Relaxed structures from a DFT study of SiH3(NMe2) adsorbed on fluorinated anatase TiO2(001), with 4.7 terminal F per nm²

They can include metastable forms and reference structures, such as a clean host or a free molecule. Learned potentials proposed many of the starting structures, and made any amorphous part.

A slab (C2F12H9NO66SiTi36), relaxed in r2SCAN+rVV10 with the first 57 atoms held:
127
Lattice="11.3252 0 0 0 11.3252 0 0 0 31" pbc="T T F"
F 3.768 4.335 5.008
F 7.544 4.325 5
F 11.319 4.337 5.009
F 3.769 6.906 5.009
F 7.546 6.896 5.016
F 11.319 6.907 5.008
O 3.77 1.609 5.82
O 7.545 1.607 5.821
O 11.318 1.609 5.819
O 3.769 9.633 5.819
O 7.543 9.63 5.817
O 11.322 9.633 5.818
Ti 3.769 3.296 6.407
Ti 7.545 3.295 6.405
Ti 11.319 3.296 6.407
Ti 3.769 7.946 6.407
Ti 7.545 7.944 6.408
Ti 11.32 7.946 6.406
Ti 3.769 11.283 6.59
Ti 7.544 11.28 6.59
Ti 11.319 11.283 6.589
O 1.882 3.5 6.858
O 5.658 3.503 6.857
O 9.432 3.503 6.857
O 1.882 7.74 6.858
O 5.657 7.74 6.858
O 9.433 7.743 6.859
O 1.882 11.284 6.949
O 5.657 11.283 6.949
O 9.432 11.28 6.949
O 3.77 3.715 8.383
O 7.545 3.715 8.383
O 11.32 3.714 8.383
O 3.77 7.529 8.384
O 7.545 7.529 8.384
O 11.32 7.528 8.384
O 3.769 11.283 8.504
O 7.545 11.282 8.504
O 11.319 11.285 8.504
Ti 1.884 3.74 8.813
Ti 5.659 3.74 8.813
Ti 9.433 3.74 8.813
Ti 1.882 7.504 8.814
Ti 5.657 7.505 8.814
Ti 9.433 7.505 8.814
Ti 1.882 11.285 8.899
Ti 5.657 11.286 8.899
Ti 9.432 11.286 8.899
O 1.883 5.622 9.229
O 5.657 5.622 9.229
O 9.433 5.622 9.229
O 1.882 1.847 9.27
O 5.657 1.847 9.27
O 9.431 1.847 9.27
O 1.881 9.396 9.271
O 5.657 9.396 9.271
O 9.433 9.396 9.272
O 1.908 3.747 10.804
O 5.66 3.737 10.805
O 9.408 3.746 10.8
O 1.928 7.496 10.831
O 5.655 7.5 10.849
O 9.394 7.495 10.834
O 1.865 11.287 10.867
O 5.661 11.292 10.857
O 9.451 11.288 10.87
Ti 1.83 1.866 11.209
Ti 5.659 1.864 11.201
Ti 9.488 1.867 11.21
Ti 1.922 5.629 11.227
Ti 5.659 5.627 11.249
Ti 9.398 5.625 11.235
Ti 1.86 9.374 11.287
Ti 5.66 9.38 11.285
Ti 9.457 9.37 11.287
O 3.762 1.852 11.597
O 7.557 1.854 11.602
O 11.32 1.913 11.579
O -0.001 5.598 11.593
O 11.321 9.349 11.649
O 3.784 5.563 11.682
O 7.529 5.572 11.68
O 3.776 9.434 11.708
O 7.543 9.43 11.707
O 1.855 1.899 13.179
O 5.657 1.88 13.166
O 9.464 1.936 13.19
O 5.659 5.452 13.23
O 9.427 5.518 13.2
O 1.896 5.572 13.218
O 9.429 9.444 13.26
O 1.889 9.451 13.258
O 5.66 9.578 13.251
Ti 3.76 1.857 13.477
Ti 7.555 1.864 13.48
Ti 0.015 5.593 13.52
Ti 11.321 1.777 13.636
Ti 3.787 5.225 13.671
Ti 7.545 5.224 13.667
Ti 3.767 9.803 13.678
Ti 7.553 9.805 13.681
F 0.002 7.464 13.75
Ti 11.322 9.54 13.753
O 11.318 0.013 13.857
O 0.061 3.782 14.101
O 3.734 0.185 14.216
O 7.588 0.189 14.208
O 3.737 3.54 14.238
O 7.556 3.542 14.246
F 3.777 6.224 15.107
F 7.556 6.25 15.082
F 3.8 8.826 15.13
F 7.516 8.849 15.147
H 11.053 5.565 15.382
F 0.007 9.297 15.511
N 11.22 2.012 15.779
Si 11.089 3.903 15.768
H 2.007 2.097 15.946
H 9.152 1.652 16.023
H 1.312 0.464 16.116
H 10.185 0.22 16.235
C 1.171 1.522 16.346
H 9.699 4.017 16.261
C 10.103 1.293 16.416
H 0.874 4.192 16.704
H 1.172 1.651 17.433
H 10.109 1.468 17.497

A slab (C2F12H9NO66SiTi36), relaxed in r2SCAN+rVV10 with the first 57 atoms held:
127
Lattice="11.3252 0 0 0 11.3252 0 0 0 31" pbc="T T F"
F 3.768 4.335 5.008
F 7.544 4.325 5
F 11.319 4.337 5.009
F 3.769 6.906 5.009
F 7.546 6.896 5.016
F 11.319 6.907 5.008
O 3.77 1.609 5.82
O 7.545 1.607 5.821
O 11.318 1.609 5.819
O 3.769 9.633 5.819
O 7.543 9.63 5.817
O 11.322 9.633 5.818
Ti 3.769 3.296 6.407
Ti 7.545 3.295 6.405
Ti 11.319 3.296 6.407
Ti 3.769 7.946 6.407
Ti 7.545 7.944 6.408
Ti 11.32 7.946 6.406
Ti 3.769 11.283 6.59
Ti 7.544 11.28 6.59
Ti 11.319 11.283 6.589
O 1.882 3.5 6.858
O 5.658 3.503 6.857
O 9.432 3.503 6.857
O 1.882 7.74 6.858
O 5.657 7.74 6.858
O 9.433 7.743 6.859
O 1.882 11.284 6.949
O 5.657 11.283 6.949
O 9.432 11.28 6.949
O 3.77 3.715 8.383
O 7.545 3.715 8.383
O 11.32 3.714 8.383
O 3.77 7.529 8.384
O 7.545 7.529 8.384
O 11.32 7.528 8.384
O 3.769 11.283 8.504
O 7.545 11.282 8.504
O 11.319 11.285 8.504
Ti 1.884 3.74 8.813
Ti 5.659 3.74 8.813
Ti 9.433 3.74 8.813
Ti 1.882 7.504 8.814
Ti 5.657 7.505 8.814
Ti 9.433 7.505 8.814
Ti 1.882 11.285 8.899
Ti 5.657 11.286 8.899
Ti 9.432 11.286 8.899
O 1.883 5.622 9.229
O 5.657 5.622 9.229
O 9.433 5.622 9.229
O 1.882 1.847 9.27
O 5.657 1.847 9.27
O 9.431 1.847 9.27
O 1.881 9.396 9.271
O 5.657 9.396 9.271
O 9.433 9.396 9.272
O 1.867 3.747 10.803
O 5.669 3.747 10.804
O 9.434 3.734 10.791
O 1.859 7.498 10.835
O 5.684 7.499 10.833
O 9.433 7.499 10.85
O 1.886 11.288 10.867
O 5.655 11.288 10.867
O 9.433 11.292 10.863
Ti 1.921 1.867 11.206
Ti 5.614 1.867 11.207
Ti 9.432 1.862 11.204
Ti 1.878 5.63 11.233
Ti 5.663 5.631 11.228
Ti 9.431 5.62 11.23
Ti 1.905 9.375 11.295
Ti 5.639 9.375 11.293
Ti 9.434 9.376 11.293
O -0.001 1.868 11.605
O 3.767 1.893 11.57
O 7.537 1.87 11.605
O 3.769 5.595 11.614
O 7.545 5.575 11.659
O 11.32 5.578 11.664
O 3.772 9.377 11.659
O 7.554 9.431 11.716
O 11.316 9.428 11.719
O 1.904 1.913 13.172
O 5.631 1.9 13.175
O 9.43 1.913 13.171
O 9.429 5.339 13.165
O 1.884 5.529 13.232
O 5.659 5.555 13.223
O 5.668 9.449 13.262
O 1.881 9.462 13.265
O 9.435 9.549 13.272
Ti 0.004 1.877 13.493
Ti 7.532 1.877 13.491
Ti 3.766 1.776 13.59
Ti 7.557 5.22 13.618
Ti 11.307 5.217 13.615
Ti 3.775 5.59 13.595
F 3.766 7.469 13.733
Ti 0.002 9.808 13.699
Ti 7.542 9.809 13.697
Ti 3.776 9.569 13.761
O 3.785 0.026 13.921
O 3.812 3.735 14.106
O 0.019 0.196 14.203
O 7.521 0.196 14.203
O 0.037 3.556 14.256
O 7.489 3.557 14.255
F 11.152 6.352 14.944
F 7.697 6.337 14.962
F 0.021 8.9 15.198
F 7.535 8.896 15.194
H 3.57 1.975 15.428
F 3.8 9.245 15.509
Si 3.601 3.659 15.787
N 3.7 5.538 15.765
H 5.811 5.482 15.996
H 5.11 7.114 16.009
H 1.622 5.815 16.08
H 2.578 7.306 16.098
C 4.962 6.078 16.318
H 2.241 3.505 16.351
C 2.566 6.254 16.382
H 4.766 3.376 16.658
H 4.926 6.044 17.412
H 2.642 6.188 17.472

A slab (C2F12H9NO66SiTi36), relaxed in r2SCAN+rVV10 with the first 57 atoms held:
127
Lattice="11.3252 0 0 0 11.3252 0 0 0 31" pbc="T T F"
F 3.768 4.335 5.008
F 7.544 4.325 5
F 11.319 4.337 5.009
F 3.769 6.906 5.009
F 7.546 6.896 5.016
F 11.319 6.907 5.008
O 3.77 1.609 5.82
O 7.545 1.607 5.821
O 11.318 1.609 5.819
O 3.769 9.633 5.819
O 7.543 9.63 5.817
O 11.322 9.633 5.818
Ti 3.769 3.296 6.407
Ti 7.545 3.295 6.405
Ti 11.319 3.296 6.407
Ti 3.769 7.946 6.407
Ti 7.545 7.944 6.408
Ti 11.32 7.946 6.406
Ti 3.769 11.283 6.59
Ti 7.544 11.28 6.59
Ti 11.319 11.283 6.589
O 1.882 3.5 6.858
O 5.658 3.503 6.857
O 9.432 3.503 6.857
O 1.882 7.74 6.858
O 5.657 7.74 6.858
O 9.433 7.743 6.859
O 1.882 11.284 6.949
O 5.657 11.283 6.949
O 9.432 11.28 6.949
O 3.77 3.715 8.383
O 7.545 3.715 8.383
O 11.32 3.714 8.383
O 3.77 7.529 8.384
O 7.545 7.529 8.384
O 11.32 7.528 8.384
O 3.769 11.283 8.504
O 7.545 11.282 8.504
O 11.319 11.285 8.504
Ti 1.884 3.74 8.813
Ti 5.659 3.74 8.813
Ti 9.433 3.74 8.813
Ti 1.882 7.504 8.814
Ti 5.657 7.505 8.814
Ti 9.433 7.505 8.814
Ti 1.882 11.285 8.899
Ti 5.657 11.286 8.899
Ti 9.432 11.286 8.899
O 1.883 5.622 9.229
O 5.657 5.622 9.229
O 9.433 5.622 9.229
O 1.882 1.847 9.27
O 5.657 1.847 9.27
O 9.431 1.847 9.27
O 1.881 9.396 9.271
O 5.657 9.396 9.271
O 9.433 9.396 9.272
O 1.858 3.745 10.802
O 5.681 3.745 10.802
O 9.432 3.736 10.791
O 1.883 7.5 10.845
O 5.655 7.5 10.845
O 9.432 7.5 10.852
O 1.866 11.289 10.86
O 5.673 11.29 10.86
O 9.432 11.287 10.861
Ti 1.873 1.865 11.19
Ti 5.665 1.865 11.191
Ti 9.432 1.863 11.193
Ti 9.431 5.621 11.24
Ti 1.891 5.63 11.258
Ti 5.646 5.63 11.258
Ti 1.908 9.373 11.298
Ti 5.632 9.373 11.298
Ti 9.432 9.373 11.295
O 3.769 1.884 11.558
O 7.551 1.865 11.592
O 11.312 1.865 11.592
O 3.768 5.549 11.654
O 7.542 5.582 11.672
O 11.321 5.582 11.673
O 3.77 9.439 11.674
O 7.548 9.415 11.729
O 11.317 9.415 11.729
O 1.877 1.901 13.142
O 5.661 1.9 13.142
O 9.432 1.906 13.159
O 9.431 5.333 13.171
O 1.869 5.509 13.248
O 5.668 5.509 13.247
O 1.885 9.542 13.267
O 5.654 9.544 13.266
O 9.432 9.577 13.272
Ti 3.769 1.916 13.445
Ti 7.543 1.874 13.498
Ti 11.32 1.874 13.498
Ti 7.554 5.203 13.629
Ti 11.309 5.203 13.629
Ti 3.768 5.459 13.667
F 3.77 7.412 13.699
Ti 0.001 9.825 13.696
Ti 7.539 9.826 13.696
Ti 3.77 9.72 13.767
O 3.769 0.17 14.046
O 3.77 3.665 14.056
O 0.004 0.207 14.235
O 7.536 0.207 14.236
O 0.025 3.536 14.275
O 7.512 3.537 14.276
F 7.708 6.301 14.991
F 11.151 6.3 14.992
F 0.03 8.867 15.165
F 7.509 8.867 15.165
F 3.775 9.276 15.487
H 2.436 7.379 15.681
H 5.109 7.358 15.69
N 3.759 5.722 15.891
H 5.861 5.832 16.183
H 1.66 5.872 16.193
C 2.547 6.492 16.297
C 4.986 6.466 16.298
H 2.502 3.417 16.441
H 4.973 3.399 16.466
Si 3.74 4.155 16.765
H 2.643 6.803 17.341
H 4.901 6.77 17.346
H 3.729 4.519 18.205
